formula & space group & method & result \\
\hline
CsKPbSe2 & C2/m & r2SCAN+rVV10 & mean Bader charge (Cs) 0.79 e; mean Bader charge (K) 0.78 e; mean Bader charge (Pb) 0.58 e; mean Bader charge (Se) -1.07 e \\
LaRhGa3 & Cmcm & DFT-r2SCAN & bulk modulus 100 GPa \\
GdNiIn & P-62m & DFT-r2SCAN & formation energy -0.51 eV per atom \\
Y3Pd3Cu2 & Cmcm & DFT-r2SCAN & formation energy -0.66 eV per atom \\